Calculated properties

Within RPBE ΔSCF on r2SCAN+rVV10 geometries, a surface Mo atom (bonded to H and 10 Mo; level with the adsorbate-free surface's top heavy atom; one of 4 alike) beside reacted H2S (split into S (on Mo) and 2 × H (on Mo)) on adsorbate-free Mo(110) (surface coverage 0.89 nm⁻²) (remark: other products may be lower) is found to have a core-level Mo 3d5/2 binding energy (from the Fermi level, calibrated to one measured line) of 227.73 eV and a core-level Mo 3d5/2 binding-energy shift (relative to the substrate's own line) of -0.17 eV.